gallium nitride, Ca–P defect pair (Ca_Ga–P_N), charge 0, spin 1/2, about C3v symmetry, nucleus: Ga with 4 N at 1.96 to 1.97 Å, 3.06 Å from the atom with the most spin; hybrid DFT (HSE06) (remark: the isotropic part lacks core polarization); isotropic hyperfine parameter a(⁶⁹Ga): -11.0 MHz; ⁶⁹Ga anisotropic hyperfine parameter b (A∥ = a + 2b): 0.30 MHz